Computed values

At the HSE06 + transition-state theory with a kT/h prefactor level, an O vacancy near the interface of SiO2 on Si0.75Ge0.25(001) strained to Si (5.7 Å into the amorphous SiO2 from interface 1, total charge +1, reaction: Si-H-Si → Si-Si + H on a nearby anion) (remark: one path at one site in one model; the products have a lower arrangement; not checked against measurements) shows a log10 k_−1 (k_−1 in s⁻¹, reverse step, ZPE-corrected) at 125 °C of -4.2 and a log10 k_−1 (k_−1 in s⁻¹, reverse step, ZPE-corrected) at 400 °C of 3.0.
According to r2SCAN + transition-state theory with a kT/h prefactor, an O vacancy close to the o-HfO2(100)/a-SiO2 heterointerface (1.9 Å into the amorphous SiO2 from interface 1, total charge 0, reaction: Si-Si + H2 → Si-H + H-Si) (remark: one path at one site in one model; may include a change elsewhere in the stack; the products have a lower arrangement; not checked against measurements) has a log10 k_−1 (k_−1 in s⁻¹, reverse step, ZPE-corrected) at 125 °C of -10.6 and a log10 k_−1 (k_−1 in s⁻¹, reverse step, ZPE-corrected) at 400 °C of -0.7.
At the HISS + transition-state theory with a kT/h prefactor level, an N vacancy near the interface of pseudomorphic Al0.25Ga0.75N on GaN(0001) (6.0 Å into the Al0.25Ga0.75N from interface 1, the Ga face, (0001), of GaN against Al0.25Ga0.75N, total charge +1, reaction: the N vacancy + H2 → 2 H on its cations) (remark: one path at one site in one model; the H2 is bound to the site; not checked against measurements) shows a log10 k_−1 (k_−1 in s⁻¹, reverse step, ZPE-corrected) at 125 °C of -12.7 and a log10 k_−1 (k_−1 in s⁻¹, reverse step, ZPE-corrected) at 400 °C of -2.0.
At the RPBE + transition-state theory with a kT/h prefactor level, a Si dangling bond (backed by three Si, a centre of the Pb family) near the interface of SiO2 on Si(001) (0.9 Å into the Si from interface 1, total charge 0, reaction: Si-F + H2O → Si-OH + HF) (remark: one path at one site in one model; the products have a lower arrangement; not checked against measurements) shows a log10 k_−1 (k_−1 in s⁻¹, reverse step, ZPE-corrected) at 125 °C of 4.1 and a log10 k_−1 (k_−1 in s⁻¹, reverse step, ZPE-corrected) at 400 °C of 7.9.
According to HISS + transition-state theory with a kT/h prefactor, a Ga DB backed by three N atoms near the GaN(0001)/HfO2 interface (0.7 Å into the GaN from interface 1, the Ga face, (0001), of GaN against HfO2, total charge 0, reaction: Ga• + NH3 → Ga-NH2 + H) (remark: one path at one site in one model; the released atom ends up bonded, not free; the path may cross electronic states; an end point may not be fully relaxed; may include a change elsewhere in the stack; more than one step, with one saddle converged; the products have a lower arrangement; the end differs between HSE06 and r2SCAN; not checked against measurements) has a log10 k_−1 (k_−1 in s⁻¹, reverse step, ZPE-corrected) at 125 °C of -1.1 and a log10 k_−1 (k_−1 in s⁻¹, reverse step, ZPE-corrected) at 400 °C of 4.8.
According to r2SCAN + transition-state theory with a kT/h prefactor, near-interface trivalent silicon (two Si back bonds, one O back bond), HfO2 on Si(001) (0.6 Å into the Si from interface 2, the lower (001) face of Si against HfO2, total charge 0, reaction: Si• + H2O → Si-OH + H) (remark: one path at one site in one model; the released atom ends up bonded, not free; more than one step, with one saddle converged; not checked against measurements) has a log10 k_−1 (k_−1 in s⁻¹, reverse step, ZPE-corrected) at 125 °C of -3.0 and a log10 k_−1 (k_−1 in s⁻¹, reverse step, ZPE-corrected) at 400 °C of 3.7.
At the HSE06 + transition-state theory with a kT/h prefactor level, missing O atom near the interface of amorphous La2O3 with amorphous SiO2 (5.9 Å into the amorphous SiO2 from interface 1, total charge +1, reaction: Si-H-Si → Si-Si + H on a nearby anion) (remark: one path at one site in one model; the products have a lower arrangement; not checked against measurements) shows a log10 k_−1 (k_−1 in s⁻¹, reverse step, ZPE-corrected) at 125 °C of -0.9 and a log10 k_−1 (k_−1 in s⁻¹, reverse step, ZPE-corrected) at 400 °C of 4.9.
According to HSE06 + transition-state theory with a kT/h prefactor, V_O near the SiO2/4H-SiC interface, polar (0001) and (000-1) faces (3.5 Å into the amorphous SiO2 from interface 1, the Si face, (0001), of 4H-SiC against SiO2, total charge +1, reaction: Si-H-Si → Si-Si + H on a nearby anion) (remark: one path at one site in one model; the products have a lower arrangement; not checked against measurements) has a log10 k_−1 (k_−1 in s⁻¹, reverse step, ZPE-corrected) at 125 °C of -5.7 and a log10 k_−1 (k_−1 in s⁻¹, reverse step, ZPE-corrected) at 400 °C of 2.1.